First-principles data

We ran PBE on the (001) surface of CdO in Fm-3m (4.8 Å film) and found that its electronic density of states near the Fermi level (within about 0.2 eV) is 0.073 states/eV per atom.

We ran r2SCAN on the Sn$_2$CuAu(11-20) surface in P-6m2, hexagonal (8.5 Å thick layer) (remark: doubtful) and found that its electronic density of states near the Fermi level (within about 0.2 eV) is 0.341 states/eV per atom.

When WTiAsP in Imm2, orthorhombic is calculated with PBEsol, the electronic density of states near the Fermi level (within about 0.2 eV) is 0.256 states/eV per atom and the average Fermi velocity is 2.936 10⁵ m/s.

We ran r2SCAN on a (010)-oriented surface of MoP$_2$ (molybdenum diphosphide) in Cmc2$_1$, orthorhombic (16.8 Å thick layer) and found that its electronic density of states near the Fermi level (within about 0.2 eV) is 0.211 states/eV per atom.

We ran PBEsol on the (10-10) surface of δ-Ni2Al3 in P-3m1 (10.5 Å film) and found that its electronic density of states near the Fermi level (within about 0.2 eV) is 0.424 states/eV per atom.

We ran WC on the bcc molybdenum(110) surface (6.6 Å thick layer) and found that its electronic density of states near the Fermi level (within about 0.2 eV) is 1.002 states/eV per atom.

When PbZnCu$_2$S$_4$ in I-4, tetragonal is calculated with PBE, the electronic density of states near the Fermi level (within about 0.2 eV) is 0.358 states/eV per atom.

We ran LDA on the Pd$_2$Rh(0001) surface in P-3m1, trigonal (13.5 Å thick layer) and found that its electronic density of states near the Fermi level (within about 0.2 eV) is 2.160 states/eV per atom.

When the C11b Ni$_2$Ta(001) surface (11.7 Å thick layer) is calculated with PBEsol, the electronic density of states near the Fermi level (within about 0.2 eV) is 0.621 states/eV per atom.

We ran PBE on the CuAu$_2$Pt$_3$(100) surface in C2/m, monoclinic (4.3 Å thick layer) (remark: doubtful) and found that its electronic density of states near the Fermi level (within about 0.2 eV) is 0.987 states/eV per atom.

When the (001) surface of Mo2Re in Fmmm (19.9 Å film) is calculated with PBE, the electronic density of states near the Fermi level (within about 0.2 eV) is 1.006 states/eV per atom.

We ran PBEsol on a (11-20)-oriented film of VN (vanadium nitride) (with a thickness of about 8 Å) (remark: doubtful) and found that its electronic density of states near the Fermi level (within about 0.2 eV) is 0.625 states/eV per atom.

When B2 iron rhodium in Pm-3m, cubic is calculated with PBEsol, the electronic density of states near the Fermi level (within about 0.2 eV) is 1.010 states/eV per atom, the average Fermi velocity is 3.033 10⁵ m/s, the spin polarization near E$_F$ is -75.43 % and the maximum atom-resolved spin moment is 3.104 μ_B. Measurements on it find an ordered moment of 3.17 μB (CsCl type, for Fe, ferromagnetic state above 320 K, near-equiatomic).

We ran PBE on the (11-20) surface of CoCuSi4 in R-3m (3.9 Å film) and found that its electronic density of states near the Fermi level (within about 0.2 eV) is 0.386 states/eV per atom.

We ran LDA on a (110)-oriented surface of Co (cobalt) in Fm-3m, cubic (7.5 Å thick layer) and found that its electronic density of states near the Fermi level (within about 0.2 eV) is 1.070 states/eV per atom, its spin polarization near E$_F$ is -68.79 % and its maximum atom-resolved spin moment is 1.785 μ_B.

When L12 Ag$_3$Mg is calculated with PBEsol, the electronic density of states near the Fermi level (within about 0.2 eV) is 0.283 states/eV per atom and the average Fermi velocity is 12.68 10⁵ m/s.

We ran r2SCAN on the ZrWSi$_2$(010) surface in Pmc2$_1$, orthorhombic (14.9 Å thick layer) and found that its electronic density of states near the Fermi level (within about 0.2 eV) is 0.533 states/eV per atom.

When the VTiO$_4$(010) surface in Cmmm, orthorhombic (6.5 Å thick layer) is calculated with PBEsol, the electronic density of states near the Fermi level (within about 0.2 eV) is 0.245 states/eV per atom, the spin polarization near E$_F$ is 97.40 % and the maximum atom-resolved spin moment is 0.969 μ_B.

We ran rVV10 on a (100) film of TiO2 (about 14 Å thick, with Se for the outermost O) and found that its electronic density of states near the Fermi level (within about 0.2 eV) is 0.341 states/eV per atom.

We ran LDA on Bi$_2$TiZr$_2$Mg in Immm, orthorhombic and found that its electronic density of states near the Fermi level (within about 0.2 eV) is 0.677 states/eV per atom.

We ran PBEsol on the rock-salt tantalum carbide(110) surface in Fm-3m, cubic (11.1 Å thick layer) and found that its electronic density of states near the Fermi level (within about 0.2 eV) is 0.378 states/eV per atom.

We ran PBE on the Cu$_2$As(100) surface in P4/nmm, tetragonal (9.4 Å thick layer) and found that its electronic density of states near the Fermi level (within about 0.2 eV) is 0.304 states/eV per atom.

When TiSnSe4 in C2/m is calculated with vdW-DF-cx, the electronic density of states near the Fermi level (within about 0.2 eV) is 0.348 states/eV per atom.

When the NiTiSi$_2$(100) surface in Pmn2$_1$, orthorhombic (3.8 Å thick layer) is calculated with r2SCAN, the electronic density of states near the Fermi level (within about 0.2 eV) is 0.577 states/eV per atom.

We ran PW91 on the Al$_2$NiTa(100) surface in I-4m2, tetragonal (5.7 Å thick layer) and found that its electronic density of states near the Fermi level (within about 0.2 eV) is 0.731 states/eV per atom.

We ran PW91 on the rock-salt hafnium nitride(001) surface (9.1 Å thick layer) and found that its electronic density of states near the Fermi level (within about 0.2 eV) is 0.457 states/eV per atom.

When a sheet of NbSnSe2Te2 in P2/m (2 layers) is calculated with rev-vdW-DF2, the electronic density of states near the Fermi level (within about 0.2 eV) is 0.390 states/eV per atom.

When the (001) surface of NiB in Cmcm (8.9 Å film) is calculated with PBE, the electronic density of states near the Fermi level (within about 0.2 eV) is 0.288 states/eV per atom.

We ran r2SCAN on a (0001) film of Ag2Cu (about 13 Å thick ({111} on the underlying cubic axes), with Au for the outermost Ag) and found that its electronic density of states near the Fermi level (within about 0.2 eV) is 0.269 states/eV per atom.

We ran PBE on rock-salt cadmium telluride and found that its electronic density of states near the Fermi level (within about 0.2 eV) is 0.441 states/eV per atom and its average Fermi velocity is 5.405 10⁵ m/s.

When the GeSi$_4$C(010) surface in Imm2, orthorhombic (3.6 Å thick layer) is calculated with PBE, the electronic density of states near the Fermi level (within about 0.2 eV) is 0.366 states/eV per atom.

When W$_2$Al in Fmmm, orthorhombic is calculated with BLYP, the electronic density of states near the Fermi level (within about 0.2 eV) is 0.536 states/eV per atom and the average Fermi velocity is 5.709 10⁵ m/s.